* KZnP (P-6m2), Hg substituting for Zn, 7.14% Hg: r²SCAN calculated max. energy gap near E_F 1.122 eV, calculated energy of the lowest unoccupied state relative to the highest occupied state 1.122 eV
* Ti5WRu4 (P4/mmm), (101) surface, 9.0 Å film: PBEsol near-Fermi-level density of states (DOS, window half-width ≈ 0.2 eV) 0.657 states/eV per atom
* Mn2Ge, (10-10) thin film, about 14 Å thick, with Ti for the outermost Mn: BLYP work function 3.3 eV
* V5Ru6Zn(010) (Cmmm, #65), 12.6 Å film: r²SCAN+SOC near-Fermi-level density of states (DOS, window half-width ≈ 0.2 eV) 0.814 states/eV per atom
* bcc Fe (Im-3m, #229), substitutional Ta (Ta_Fe), 1 in 32: LDA near-Fermi-level density of states (DOS, window half-width ≈ 0.4 eV) 0.961 states/eV per atom, near-E_F spin polarization 23.09 %, total spin magnetic moment of the cell 66.91 Bohr magnetons, maximum local spin moment 2.348 Bohr magnetons
* Nb4AlC3 MAX phase, Sn-on-Al substitution (Sn_Al), 12.5% Sn: r²SCAN near-Fermi-level density of states (DOS, window half-width ≈ 0.4 eV) 0.319 states/eV per atom
* HgMgTe2 (R3m), (11-20) surface, 6.9 Å film: PBEsol surface formation energy 0.3 J m-2
* In3Sn (Pm-3m, #221), neutral C interstitial defect (C_i), 32-atom cell: r²SCAN (remark: doubtful) near-Fermi-level density of states (DOS, window half-width ≈ 0.4 eV) 0.456 states/eV per atom